(10-10)-oriented AlN with one Al–NH2 bond per surface Al and one N–H bond per surface N, etch step *Al + *NH + HF(g) + HF(g) → *Al-F + *NH-H + HF(g) (HF splitting its H-F bond over Al and NH, with a second HF as the proton's relay), cell area 0.93 nm² / r²SCAN+rVV10 (remark: other bonds change too) / zero-point contribution to ΔE_rxn from separated reactants to separated products: 0.15 eV